In6AlP4As3 (R3m); GFN1-xTB (tight binding); cell volume per atom: 26 Å³/atom
Zn2GaAl3O8 (Cm, No. 8); MACE-MPA-0+D3(BJ) (machine-learned potential); cell volume per atom: 10 Å³/atom